Calculated properties

| crystal | space group | case | method | remark | result |
|---|---|---|---|---|---|
| clean GaAs(110) surface | - | F atom (bonded to Ga of the surface; F-surface Ga 1.77 Å) of reacted NF3 (split into FN (on As and Ga) and 2 × F (on Ga)), coverage = 0.74/nm2 | HSE06 ΔSCF on r²SCAN+rVV10 geometries | its lab check passed, but had no case like this; other products may be lower | F 1s binding energy (referenced to the vacuum level of the adsorbate-free surface, calibrated to one measured line) 687.92 eV |
| α-cristobalite SiO2(101) at a hydroxyl coverage of 4.9 nm⁻² (one OH per silanol Si) | - | reaction Zr-O-H* + Zr(NMe2)4 → Zr-O-Zr(NMe2)3* + HNMe2 (next cycle's ligand exchange; following O-H* + ZrCl4 → O-ZrCl3* + HCl and then O-ZrCl3* + H2O → O-ZrCl2(OH)* + HCl and then O-ZrCl2(OH)* + H2O → O-ZrCl(OH)2* + HCl and then O-ZrCl(OH)2* + H2O → O-Zr(OH)3* + HCl; the grafted Zr is bonded to one O and one OH of the surface), cell area 1.63 nm² | RPBE//r²SCAN+rVV10 | r2SCAN+rVV10 missed its lab check on barriers | energy barrier relative to the adsorbed reactants 0.05 eV; transition-state energy relative to the separated reactants 0.23 eV; reverse barrier from the adsorbed products 0.92 eV; overall energy barrier including desorption (largest rise from any state to a subsequent one) 0.24 eV |
| C | Fd-3m, no. 227 | Pt on a lattice site (PtC), net magnetization 1 μB (q = +1), 0 μB (q = 0) | DD-r²SCAN | the spin is unsure; a lower electronic state was found; such values missed their lab check | photon energy of vertical emission on electron capture at charge +1, if radiative 2.61 eV; vertical absorption energy for exciting an electron from the defect at charge 0 to the conduction band 3.31 eV; vertical photoluminescence energy for hole capture at charge 0 2.28 eV; E_abs for hole photoemission to the valence band from q = +1 (vertical) 2.97 eV |
| gas-phase dissociative ionization e⁻ + P(SiMe3)Cl2 → PCl2 + SiMe3⁺ + 2 e⁻ | - | - | CCSD(T)//ωB97X-D3(BJ) | not checked against measurements | thermochemical threshold Eth(0 K) 9.19 eV |
| gas-phase protolysis Si(CH3)3(N(CH3)2) + CH3SH → Si(CH3)2(N(CH3)2)(SCH3) + CH4 | - | - | PW6B95-D3(BJ)//ωB97X-D3(BJ) | the same calculation in ωB97M-V missed its lab check on activation energies | ΔH‡ (298 K, singlet path, vs. separated reactants) 191.7 kJ/mol |
| pristine Ru(0001) slab | - | band of the rock of CH3 bonded to N (mixed with the antisymmetric N-C stretch of CH3 bonded to N; the 3rd highest in wavenumber of 4 such; one mode per cell) at the reacting site after the step Ta(NMe2)5 → Ta(NMe2)4* + NMe2*, 1.0 nm² surface cell | r²SCAN+rVV10 | not checked against measurements; the product may have lower forms | per-cell infrared absorption intensity for light polarized normal to the surface 0.1 km/mol |
| amorphous In-Ga-Zn oxide (In:Ga:Zn = 1:3:2) | - | O atom (bonded to 1 In, 1 Ga and 1 Zn; 2.84 Å from the defect) at an O vacancy holding one H (charge -1; as H on metal; the missing O was bonded to 2 Ga and 1 Zn; nearest metals Ga at 1.5 Å, Ga at 1.7 Å, Zn at 2.3 Å, Ga at 3.2 Å and Ga at 3.3 Å) | r2SCAN | not checked against measurements; a learned potential made the glass; metals trap two of the electrons, and in HSE06 such forms are almost never as stable as charge +1; without the cell's charged background, about 0.2 eV higher per unit of positive charge; with the core hole its sign may differ | O 1s XPS binding energy shift (initial-state approximation) referenced to the mean of all O sites in the defect-free film -0.31 eV; O 1s BE shift (initial state only, same atom, defective minus pristine) -0.26 eV |
| beta-Ga2O3 | C2/m, no. 12 | Zr-Al pair (ZrGa–AlGa), Ga site (6 × O, 1.94–2.07 Å), q = +1 | r2SCAN | - | q_Bader(Ga) averaged over 2 atoms 3.0 Å from the defect center 1.91 e; Bader charge of one O atom 3.2 Å from the defect center -1.40 e; Bader charge of one O atom 3.3 Å from the defect center -1.39 e; q_Bader(O) averaged over 2 atoms 3.4 Å from the defect center -1.31 e; Bader charge of one O atom 3.6 Å from the defect center -1.30 e; Bader charge of one Ga atom 4.1 Å from the defect center 2.00 e |
| periodic bulk crystal of CoF2 | P42/mnm | etch reaction CoF2(s) + 2 HCl(g) → CoCl2(g) + 2 HF(g) | r²SCAN+rVV10 | - | energy change of the overall reaction per etched atom 2.19 eV |
| amorphous GaZnO_x (Ga/Zn = 1/2) | - | 14 O atoms (those within 4 Å of the defect) at an O vacancy (charge +2; the missing O was bonded to 1 Ga and 2 Zn; nearest metals Zn at 1.8 Å, Ga at 1.9 Å, Zn at 2.2 Å, Ga at 3.1 Å and Zn at 3.4 Å) | r2SCAN | not checked against measurements; a learned potential made the glass; includes a lasting rearrangement of the glass; without the cell's charged background, about 0.2 eV higher per unit of positive charge | mean initial-state chemical shift in O 1s binding energy with respect to the same sites in the defect-free host 0.07 eV |
| 4H-SiC(0001), with one H on each top Si atom | - | Cl atom (in ClF, which has no bond to the surface; bonded to F) of reacted ClF3 (split into ClF (with no bond to the surface) and 2 × F (on Si)), coverage 1.02 per nm² | PBEsol ΔSCF on r²SCAN+rVV10 geometries | not checked against measurements; other products may be lower; less sure, as electrons probably drifted into a level that the hole pulls down; a charge-transfer final state, so the main line may lie higher | chlorine 2p3/2 core-electron binding energy shift (ΔCEBE) from Cl bonded to 3 F in gaseous ClF3 -7.76 eV |
| surface reaction SiH3Cl* → SiH2Cl* + H* on the (111) face of NiSi with mixed Ni–Si termination and 1.9 preadsorbed OCH(CH3)CH2N(CH3)2 per nm² | - | 1.54 nm² cell, dmap: 1-dimethylamino-2-propoxide | harmonic transition-state theory on r²SCAN+rVV10//rev-vdW-DF2 | the same calculation in rev-vdW-DF2 missed its lab check on clean surfaces' barriers; the layer rearranges into a lower form than its reference; the layer has a lower arrangement that the search missed | log10 of the reverse rate constant in s⁻¹ at 300 °C, per site at unit coverages 3.2 |
| polar orthorhombic (Pca21) HfO2 with Y on 12.5% of the cation sites and compensating vacancies on 3.12% of the O sites | - | (001) epitaxial film, biaxial strain of 0%, alloy modelled by one Hf28Y4O62 SQS, spatially uniform switching by oxygen transit through the metal planes, via Pbcm | PBEsol | the same calculation in r2SCAN+rVV10 missed its lab check; real films switch at far lower fields | intrinsic coercive field from the maximum slope of the switching path, forward 21.7 MV/cm; intrinsic coercive field for backward switching, from the steepest slope of the energy path 29.5 MV/cm |
| Cr-doped layered hexagonal GaN (16.7% of cation sites, layers held flat) | - | cell and ions relaxed to zero stress, single Ga40Cr8N48 SQS cell | r²SCAN+rVV10 | - | mean atomic charge of Ga from Bader analysis 1.71 e; mean atomic charge of Cr from Bader analysis 1.60 e; mean atomic charge of N from Bader analysis -1.69 e |
| non-crystalline In–Ga–Zn oxide with [In]:[Ga]:[Zn] = 3:2:1 | - | O atom (bonded to 3 In and 1 Ga at 2.11 to 2.22 Å), defect-free, melt-quenched sample 3 | r²SCAN with semicore states | such values missed their lab check; a learned potential made the glass | ¹⁷O QCC (C_Q) 2.03 MHz |
| Ge4SeS3 | P-1, no. 2 | Cr interstitial defect (Cr_i), alloy with an ordered atomic arrangement | HSE06 | a lower state may be missing; a less sure level; this method missed its lab check on levels | zero-phonon line for electron capture in charge state +2 1.04 eV; relaxation energy for electron capture in charge state +2 0.44 eV; luminescence band maximum for radiative capture of an electron by the defect with charge +2 0.60 eV; 300 K emission peak width (FWHM) for capture of a CBM electron by the +2 charge state 0.36 eV |
| second TS for breaking the Si-Si bond of SiF3-SiH2F (model cluster for silicon) by HF2⁻ in water | - | 3 further explicit waters, etchant at 1 mol/L, associative path; at this point: Si-F forms, Si-O breaks and 3 H transfers | ωB97M-V/SMD//B3LYP-D4 | - | Wiberg bond index (WBI) for the Si-Si bond to the departing group 0.89; intrinsic atomic orbital partial charge on the central silicon atom 1.63 e; IAO charge q(Si) of the leaving atom 0.84 e |
| hydroxylated alpha-phase Al2O3 (0001) with 15.3 × 10¹⁴ bridging OH groups per cm² | - | Al atom (in CH3AlClO3; bonded to O and Cl, and to 3 O of the surface) of the adsorbed product of the step O-AlMeCl* + O3 → O-AlCl(OOOMe)* (earlier: AlMe2Cl monomer binds at O-H and loses Me as CH4), coverage = 0.73/nm2 | r²SCAN ΔSCF on r²SCAN+rVV10 geometries | its lab check passed, but had no case like this; its calibration, in a metal, may not carry over; the product may have lower forms | Al 2p3/2 binding energy (referenced to the vacuum level of the adsorbate-free surface, calibrated to one measured line) 78.44 eV |
| baddeleyite (ZrO2) | - | Y-on-Zr substitution (YZr), charge +1, spin 1, about C1 symmetry, nucleus: Zr with 7 O at 2.09 to 2.17 Å, 2.17 Å from the atom with the most spin | r²SCAN on HSE06 geometries | a lower, rearranged state exists; the isotropic part lacks core polarization; in a test radical the isotropic part was over 25% off the all-electron value | b(⁹¹Zr) (axial hf coupling, A∥ = a + 2b) 0.19 MHz |
| In3AlAs4 | P-43m, no. 215 | Pd-on-Al substitution (PdAl), alloy with an ordered atomic arrangement | r²SCAN+rVV10 | this charge state isn't settled | QTAIM charge of the Pd atom with the defect in the +1 charge state -0.06 e; QTAIM charge of the Pd atom with the defect in the 0 charge state -0.06 e; QTAIM charge of the Pd atom with the defect in the -1 charge state -0.07 e |
| low-density a-InGaZnO4 model with ρ = 4.75 g·cm⁻³ | - | O atom (of those within 4 Å) whose 1s level changes most at an O vacancy (charge +2) | r²SCAN ΔSCF | not checked against measurements; a learned potential made the glass; some sites aren't minima in HSE06; some sites include a lasting rearrangement of the glass | 1σ scatter in ΔEB(O 1s) over 36 sites 0.35 eV |
| polar o-phase (Pca21) ZrO2 containing uncompensated O vacancies at a site concentration of 3.12% | - | Zr32O62 supercell in its lowest-energy orientation, clamped to the 0% biaxially strained (111) plane of the polar phase | PBEsol | not checked against measurements | calculated Eg (counting any defect levels) 1.28 eV |
| monoclinic HfO2(-111) hydroxylated to 2.3 bridged and 2.3 terminal OH groups/nm² | - | surface Hf atom (bonded to 6 O, and to I of the adsorbate; 1.8 Å below the adsorbate-free surface's top heavy atom; one of 2 alike) beside intact adsorbed SiI4, coverage = 0.76/nm2 | r²SCAN on r²SCAN+rVV10 geometries | partly dissociated, with a bond stretched by over 18%; at best metastable, as a reacted form is lower | ground-state Bader charge of Hf 2.62 e; Bader charge of Hf with the core hole (hole charge included) 2.73 e; max–min spread in initial-state Hf 4f7/2 chemical shifts among like atoms 0.12 eV |
| La,F-codoped t-HfO2 (P42/nmc) with 12.5% La on the cation sublattice and 6.25% F on the anion sublattice | - | cell and ions relaxed to zero stress, single Hf28La4O60F4 SQS cell | r2SCAN | the same calculation in r2SCAN+rVV10 missed its lab check; the tetragonal cell is distorted, and is tetragonal only on average | mean static dielectric constant at fixed strain 28.1; lowest eigenvalue of the clamped static dielectric tensor 26.4; intermediate principal static κ at fixed strain 27.8; largest eigenvalue of the static dielectric tensor at fixed strain 30.1 |
| wurtzite AlN(0001) capacitor with shorted HfN(110) electrodes | - | monodomain ferroelectric 8 cation layers thick, rocksalt-structured HfN strained to be commensurate with it, sharp interfaces | r²SCAN+rVV10 | the same calculation in HSE06 missed its lab check | conduction-band offset from the electrode Fermi level (P away from the interface) 2.81 eV; Schottky barrier for electrons ΦBn (P toward the contact) 1.68 eV; depth of the valence-band maximum below the electrode Fermi level (P away from the interface) 2.09 eV; Schottky barrier for holes ΦBp (P toward the contact) 3.22 eV |
| bare Ge(111), with adatoms and rest atoms (2×2) | - | etch step COF2(g) → COF (on 1 Ge) + F (on 1 Ge) (COF2 breaking its C-F bond), cell area 1.66 nm² | transition-state theory on HSE06-D3(BJ)//r²SCAN+rVV10 | not checked against measurements; other bonds change too | log₁₀ of the barrier-crossing rate (s⁻¹ per free site) from the gas phase at 25 °C and 1 Torr -1.7; log₁₀ of the barrier-crossing rate (s⁻¹ per free site) from the gas phase at 250 °C and 1 Torr -0.4; log₁₀ of the barrier-crossing rate (s⁻¹ per free site) from the gas phase at 600 °C and 1 Torr 0.5 |
| aluminum-doped Hf0.75Zr0.25O2, antipolar orthorhombic phase (Pbca), 6.25% of cation sites doped, 1.56% of oxygen sites vacant as compensation | - | cell and ions relaxed to zero stress, single Hf23Zr7Al2O63 SQS cell | r²SCAN+rVV10 | - | effective coordination of Al atoms 4.8; average first-shell bond length of Al 1.909 Å; effective coordination of Hf atoms 6.8; average first-shell bond length of Hf 2.131 Å; effective coordination of Zr atoms 6.5; average first-shell bond length of Zr 2.133 Å |
| gaseous ZrF2(NH2) | - | name: amidodifluorozirconium | G0W0@ωB97X-D3(BJ)//ωB97X-D3(BJ) | not checked against measurements | binding energy of occupied level 13 counted down from the HOMO, degenerate levels counted once 38.1 eV; binding energy of occupied level 14 counted down from the HOMO, degenerate levels counted once 38.1 eV; binding energy of occupied level 15 counted down from the HOMO, degenerate levels counted once 39.2 eV |
| amorphous In-Ga-Zn oxide (In:Ga:Zn = 1:4:1) | - | O atom (neighbours Ga at 1.88 Å (which has 4 O), Ga at 1.92 Å (4 O), Ga at 1.95 Å (5 O); 2.45 Å from the defect) at an O vacancy holding one H (charge -1; as H on metal; the missing O was bonded to 2 Ga and 1 Zn; nearest metals Ga at 1.3 Å, Ga at 1.7 Å, Zn at 2.1 Å, Ga at 3.0 Å and Ga at 3.5 Å) | LAK on r²SCAN geometries | such values missed their lab check; a learned potential made the glass; metals trap two of the electrons, and in HSE06 such forms are almost never as stable as charge +1 | ¹⁷O QCC (C_Q) 5.57 MHz; EFG tensor asymmetry 0.36 |
| pristine TiC(100) | - | ordered monolayer of the amine C8H19N (R-NH2 → RNH2*, R = octyl), Γ = 3.57 molecules nm⁻², 1/cell | r²SCAN+rVV10 on rev-vdW-DF2 geometries | this kind of calculation missed its lab check; such changes were mostly too negative | work function difference (coated minus uncoated) -2.03 eV |
| rutile (TiO2) | - | Fe-on-Ti substitution (FeTi), charge -1, spin 5/2, about D2h symmetry, nucleus: Ti with 6 O at 1.92 to 2.00 Å, 2.96 Å from the atom with the most spin, mean of 2 alike | PBEsol on HSE06 geometries | - | net unpaired spin inside the atomic Voronoi polyhedron 0.010 electrons |
| reaction AlH(iPr-amd)* → AlH* + iPr-amd* on Al-terminated NiAl(100) | - | iPr-amd: N,N'-diisopropylacetamidinate | RPBE//rev-vdW-DF2 | the barrier may be too low, as DFT didn't follow the whole path | forward activation barrier from the adsorbed reactant 0.45 eV |